Calculated properties

H/Si(110) (H-capped everywhere but the reacting site), band of the Si-C stretch of CH3 bonded to Si (mixed with the wag of SiH2 bonded to C and Si; one mode per cell) at the reacting site before the step SiH2CH3* → SiH* + CH4(g) (at two bonded surface atoms (Si-SiH2CH3 and Si-H)), supercell cross-section 1.3 nm² by r2SCAN+rVV10 (remark: not checked against measurements; this method's intensities are noisy on Si and Ge, and weak ones by twofold or more) → infrared intensity per cell for polarization perpendicular to the surface 21 km/mol